MN12-SX predicts that PtAl5 [P-3m1] has a calculated E<sub>gap</sub> of 0.00 eV.
HSE06+D3(BJ) predicts that rhombohedral InSbSeTe<sub>2</sub> [R-3m] (ordered R-3m structure with 0% unlike-atom pairs) has a calculated E<sub>gap</sub> of 0.00 eV.
DFT-r2SCAN gives triclinic IrPd<sub>2</sub>Ge<sub>4</sub> [P-1] (+2% [001] uniaxial strain) a lattice parameter a of 3.223 Å, a b of 6.478 Å, a cell length c of 6.399 Å, a ρ<sub>calc</sub> of 9.883 g/cm3, an average nearest-neighbor distance of 2.518 Å and a smallest first-neighbour distance of germanium of 2.498 Å.
rev-vdW-DF2 gives rhombohedral Sc<sub>2</sub>STe<sub>2</sub> [R-3m] a cell volume per atom of 25.2 A^3/atom.
PET-MAD-S 1.6 (machine-learned potential) predicts that Cd2Hg2SeTe3 [R-3m] has a lowest Γ-point phonon frequency excluding acoustic modes (imaginary reported as negative) of -50.09 cm^-1.
DFT-HSE06 gives Y2CN2O2 [P-3m1] a calculated E<sub>gap</sub> of 5.26 eV.
DFT-PBEsol predicts that rhombohedral Sr<sub>2</sub>RhAl [R3m] has a ΔH<sub>f</sub> of -0.41 eV/atom.
As measured, unstrained Fe3Si (Fm-3m) has a = 5.64 Å and a density of 7.191 g/cm³ (single crystal, 293 K). DFT-PBEsol gives D03 triiron silicide (-3% [111] uniaxial strain) a lattice parameter a of 5.497 Å, a ρ<sub>calc</sub> of 7.829 g/cm3, an average nearest-neighbor distance of 2.320 Å, a smallest first-neighbour distance of silicon of 2.317 Å, a longest Si bond length in the first coordination shell of 2.401 Å and a mean transverse normal strain of 0.622 %.